Calculated properties

We ran HISS on N_O in monoclinic HfO₂ (at the O site with 3 Hf neighbors (average distance 2.08 Å), spin moment 0 μB in the +5 charge state and 1 μB in the +4 charge state) (remark: it has rearranged away from the named sites; an unsure charge correction; the host itself traps this carrier about as well; this method missed its lab check) and found that its transition level ε(5+/4+) measured from the VBM is 0.86 eV and its transition level ε(5+/4+) measured down from the CBM is 5.71 eV.